Computed values

Crystal  Space group  Functional  Result
Sr2(CN2)Br2  C2/m  r2SCAN shifted to the HSE06 gap  refractive index at long wavelengths 1.81; electronic permittivity 3.27; refractive index at 589 nm 1.84; birefringence at long wavelengths 0.238; birefringence at 589 nm 0.261; Abbe number 35
tetragonal Cu<sub>2</sub>F<sub>8</sub>LiLu  I422, #97  r2SCAN shifted to the HSE06 gap  refractive index at long wavelengths 1.52; electronic permittivity 2.30; refractive index at 589 nm 1.53; birefringence at long wavelengths 0.032; birefringence at 589 nm 0.035; Abbe number 81
C13H10Cl2O3S  P-1  r2SCAN+rVV10 shifted to the HSE06 gap  refractive index at long wavelengths 1.79; electronic permittivity 3.19; refractive index at 589 nm 1.83; birefringence at long wavelengths 0.310; birefringence at 589 nm 0.344; Abbe number 24
tetragonal AmBiO<sub>8</sub>V<sub>2</sub>  I-4m2, #119  r2SCAN shifted to the HSE06 gap  refractive index at long wavelengths 2.08; electronic permittivity 4.31; refractive index at 589 nm 2.12; birefringence at long wavelengths 0.177; birefringence at 589 nm 0.192; Abbe number 31
monoclinic AcBeN<sub>3</sub>Zr  P2<sub>1</sub>/m, #11  r2SCAN shifted to the HSE06 gap  refractive index at long wavelengths 2.69; electronic permittivity 7.23; refractive index at 589 nm 2.99; birefringence at long wavelengths 0.128; birefringence at 589 nm 0.330; onset of direct absorption at 1 per μm 1.70 eV
monoclinic FeO<sub>7</sub>P<sub>2</sub>Zn  P2<sub>1</sub>/c, #14  r2SCAN+U shifted to the HSE06 gap  refractive index at long wavelengths 1.71; electronic permittivity 2.93; refractive index at 589 nm 1.73; birefringence at long wavelengths 0.032; birefringence at 589 nm 0.034; Abbe number 61
monoclinic GdO<sub>8</sub>RbW<sub>2</sub>  C2/c, #15  r2SCAN shifted to the HSE06 gap  refractive index at long wavelengths 2.07; electronic permittivity 4.28; refractive index at 589 nm 2.12; birefringence at long wavelengths 0.049; birefringence at 589 nm 0.053; Abbe number 31
Li3BiO(OH)4·2H2O  P-1  r2SCAN shifted to the HSE06 gap + spin-orbit coupling  refractive index at long wavelengths 1.76; electronic permittivity 3.08; refractive index at 589 nm 1.79; birefringence at long wavelengths 0.064; birefringence at 589 nm 0.074; Abbe number 34
C7H15NaO7Te  P21  r2SCAN+rVV10 shifted to the HSE06 gap  refractive index at long wavelengths 1.72; electronic permittivity 2.96; refractive index at 589 nm 1.76; birefringence at long wavelengths 0.054; birefringence at 589 nm 0.056; Abbe number 27
Ac(CN2)Cl  P21/m  r2SCAN shifted to the HSE06 gap  refractive index at long wavelengths 2.00; electronic permittivity 4.02; refractive index at 589 nm 2.05; birefringence at long wavelengths 0.395; birefringence at 589 nm 0.434; Abbe number 34
monoclinic C<sub>18</sub>H<sub>8</sub>N<sub>2</sub>  P2<sub>1</sub>/c, #14  r2SCAN+rVV10 shifted to the HSE06 gap  refractive index at long wavelengths 2.43; electronic permittivity 5.91; refractive index at 589 nm 3.04; birefringence at long wavelengths 1.700; birefringence at 589 nm 2.652; onset of direct absorption at 1 per μm 2.68 eV
rhombohedral B<sub>2</sub>GeHfO<sub>6</sub>  R-3, #148  r2SCAN shifted to the HSE06 gap  refractive index at long wavelengths 1.99; electronic permittivity 3.97; refractive index at 589 nm 2.04; birefringence at long wavelengths 0.066; birefringence at 589 nm 0.070; Abbe number 30
monoclinic C<sub>8</sub>H<sub>16</sub>Br<sub>2</sub>S<sub>2</sub>Se  C2/c, #15  r2SCAN+rVV10 shifted to the HSE06 gap  refractive index at long wavelengths 2.01; electronic permittivity 4.06; refractive index at 589 nm 2.13; birefringence at long wavelengths 0.381; birefringence at 589 nm 0.501; Abbe number 11
C9H11CdClN6O  P-1  r2SCAN+rVV10 shifted to the HSE06 gap  refractive index at long wavelengths 1.72; electronic permittivity 2.96; refractive index at 589 nm 1.76; birefringence at long wavelengths 0.215; birefringence at 589 nm 0.249; Abbe number 26
monoclinic AmNpO<sub>5</sub>  C2/c, #15  r2SCAN shifted to the HSE06 gap  refractive index at long wavelengths 2.37; electronic permittivity 5.64; refractive index at 589 nm 2.65; birefringence at long wavelengths 0.260; birefringence at 589 nm 0.249; onset of direct absorption at 1 per μm 2.09 eV
trigonal Cl<sub>6</sub>InNaPa  P-31c, #163  r2SCAN+rVV10 shifted to the HSE06 gap  refractive index at long wavelengths 1.73; electronic permittivity 2.99; refractive index at 589 nm 1.76; birefringence at long wavelengths 0.004; birefringence at 589 nm 0.003; Abbe number 33
monoclinic B<sub>2</sub>S<sub>6</sub>Sr<sub>3</sub>  C2/m, #12  r2SCAN shifted to the HSE06 gap  refractive index at long wavelengths 2.12; electronic permittivity 4.51; refractive index at 589 nm 2.22; birefringence at long wavelengths 0.242; birefringence at 589 nm 0.296; Abbe number 16
monoclinic Cs<sub>2</sub>O<sub>6</sub>Rb<sub>3</sub>U  C2/m, #12  r2SCAN shifted to the HSE06 gap  refractive index at long wavelengths 2.24; electronic permittivity 5.00; refractive index at 589 nm 1.96; birefringence at long wavelengths 0.337; birefringence at 589 nm 0.477; onset of direct absorption at 1 per μm 0.90 eV
monoclinic BaCuO<sub>6</sub>Se<sub>2</sub>  P2<sub>1</sub>/c, #14  r2SCAN shifted to the HSE06 gap  refractive index at long wavelengths 1.82; electronic permittivity 3.32; refractive index at 589 nm 1.85; birefringence at long wavelengths 0.026; birefringence at 589 nm 0.034; Abbe number 35
triclinic C<sub>26</sub>H<sub>32</sub>N<sub>4</sub>O<sub>8</sub>Zn  P-1, #2  r2SCAN+rVV10 shifted to the HSE06 gap  refractive index at long wavelengths 1.71; electronic permittivity 2.92; refractive index at 589 nm 1.75; birefringence at long wavelengths 0.276; birefringence at 589 nm 0.314; Abbe number 26
Cs2CeFe2O6  R-3m  r2SCAN+U shifted to the HSE06 gap  refractive index at long wavelengths 1.96; electronic permittivity 3.85; refractive index at 589 nm 2.06; birefringence at long wavelengths 0.200; birefringence at 589 nm 0.246; onset of direct absorption at 1 per μm 2.75 eV
tetragonal HfMnO<sub>6</sub>Sr<sub>2</sub>  I4/m, #87  r2SCAN+U shifted to the HSE06 gap  refractive index at long wavelengths 2.17; electronic permittivity 4.71; refractive index at 589 nm 2.25; birefringence at long wavelengths 0.002; birefringence at 589 nm 0.001; Abbe number 19
monoclinic LiCm(CO<sub>3</sub>)<sub>2</sub>  C2/c, #15  r2SCAN shifted to the HSE06 gap  refractive index at long wavelengths 1.73; electronic permittivity 2.99; refractive index at 589 nm 1.74; birefringence at long wavelengths 0.143; birefringence at 589 nm 0.148; Abbe number 66
rhombohedral La<sub>2</sub>O<sub>6</sub>PtZn  R-3, #148  r2SCAN shifted to the HSE06 gap  refractive index at long wavelengths 2.30; electronic permittivity 5.29; refractive index at 589 nm 2.38; birefringence at long wavelengths 0.075; birefringence at 589 nm 0.081; Abbe number 22
trigonal F<sub>9</sub>Hg<sub>2</sub>MgTl<sub>3</sub>  P-3m1, #164  r2SCAN shifted to the HSE06 gap  refractive index at long wavelengths 1.79; electronic permittivity 3.20; refractive index at 589 nm 1.82; birefringence at long wavelengths 0.003; birefringence at 589 nm 0.003; Abbe number 32
triclinic C<sub>4</sub>H<sub>14</sub>N<sub>2</sub>O<sub>10</sub>S<sub>2</sub>V  P-1, #2  r2SCAN+U+rVV10 shifted to the HSE06 gap  refractive index at long wavelengths 1.60; electronic permittivity 2.56; refractive index at 589 nm 1.61; birefringence at long wavelengths 0.063; birefringence at 589 nm 0.068; Abbe number 66
tetragonal Ge<sub>5</sub>Pt<sub>5</sub>Ta<sub>4</sub>  I-4, #82  r2SCAN shifted to the HSE06 gap  refractive index at long wavelengths 3.98; electronic permittivity 15.9; refractive index at 589 nm 5.17; birefringence at long wavelengths 0.004; birefringence at 589 nm 0.058; onset of direct absorption at 1 per μm 2.11 eV
orthorhombic AuBr<sub>6</sub>Rb<sub>3</sub>  Immm, #71  r2SCAN+rVV10 shifted to the HSE06 gap  refractive index at long wavelengths 2.15; electronic permittivity 4.61; refractive index at 589 nm 2.84; birefringence at long wavelengths 0.419; birefringence at 589 nm 1.991; onset of direct absorption at 1 per μm 1.65 eV
monoclinic AuF<sub>6</sub>Zn  P2<sub>1</sub>/c, #14  r2SCAN shifted to the HSE06 gap  refractive index at long wavelengths 1.94; electronic permittivity 3.75; refractive index at 589 nm 2.15; birefringence at long wavelengths 0.064; birefringence at 589 nm 0.129; onset of direct absorption at 1 per μm 2.30 eV
orthorhombic At<sub>2</sub>BrTl<sub>3</sub>  Immm, #71  r2SCAN+rVV10 shifted to the HSE06 gap  refractive index at long wavelengths 2.50; electronic permittivity 6.24; refractive index at 589 nm 2.78; birefringence at long wavelengths 0.012; birefringence at 589 nm 0.041; onset of direct absorption at 1 per μm 2.30 eV
NaCa2NpO6  R3  r2SCAN shifted to the HSE06 gap + spin-orbit coupling  refractive index at long wavelengths 1.94; electronic permittivity 3.77; refractive index at 589 nm 2.00; birefringence at long wavelengths 0.029; birefringence at 589 nm 0.034; Abbe number 18
cubic F<sub>6</sub>NaU  Fm-3m, #225  r2SCAN+U shifted to the HSE06 gap  refractive index at long wavelengths 1.41; electronic permittivity 1.98; refractive index at 589 nm 1.42; Abbe number 52; onset of direct absorption at 1 per μm 6.74 eV; calculated onset above band gap 2.38 eV